Calculated properties

Compound	Case	Theory	Remark	Ga 2p core-level shift (CLS) averaged over 18 Ga sites and referenced to the mean Ga binding energy in the defect-free film [eV]	Lowest shift in Ga 2p core-electron binding energy (ΔCEBE) among 18 gallium sites, measured from the gallium mean in the defect-free film [eV]	Ga 2p core-level shift (CLS) from the mean Ga 2p BE of the defect-free film, maximum across the 18 sites that are Ga [eV]	Site-averaged gallium 2p core-electron binding energy shift (ΔCEBE) for the 11 sites bonded to 3 oxygen and 1 hydrogen atoms, relative to the gallium mean in the defect-free film [eV]	Site-averaged gallium 2p core-electron binding energy shift (ΔCEBE) for the 6 sites bonded to 4 oxygen and 1 hydrogen atoms, relative to the gallium mean in the defect-free film [eV]	In 3d core-level shift (CLS) averaged over 13 In sites and referenced to the mean In binding energy in the defect-free film [eV]
non-crystalline InGaZnO4	nearest metal to an H on metal at an O vacancy holding one H (charge -1; with two electrons trapped on metals)	r2SCAN ΔSCF	not checked against measurements; a learned potential made the glass; without the cell's charged background, about 0.2 eV higher per unit of positive charge; most sites may ionize in a larger cell; some sites include a lasting rearrangement of the glass; most sites are probably less stable than at charge +1	-0.16	-0.49	0.22	-0.08	-0.26	-0.18